Calculated properties

tetragonal Lu12Mg3Ni2 (No. 139) by DFT (r2SCAN) => total magnetic moment per atom 0.10 μB per atom
LaRh3CuSi (P-6m2) by DFT (r2SCAN) => total magnetic moment per atom 0.00 μB per atom
BaMg2MnH8 (P-3m1) by DFT (r2SCAN) => mass density 3.25 g cm⁻³, energy relative to the most stable decomposition products -13 meV/atom, cohesive energy 2.66 eV/atom
KAgPtBr6 (R3) by r²SCAN+rVV10 => computed direct band gap 1.46 eV
MgNi3Co2O8 (R-3m) by DFT (r2SCAN) => computed bandgap energy 0.00 eV
rhombohedral SmZnPO (No. 166) by DFT (r2SCAN) (remark: 4f moments left out) => total magnetic moment per atom 0.00 μB per atom
cubic K2NiCl6 (No. 225), face: (1 1 1) by a search for surface states (r²SCAN+rVV10) => computed part of the energy gap E_g taken up by surface states 0.00 eV, computed extent of occupied surface states into the band gap 0.00 eV, computed intrusion of empty surface bands into the bulk gap 0.00 eV
brownmillerite Sr2Mn2O5 (No. 46) by r²SCAN+U => total magnetic moment per atom 0.00 μB per atom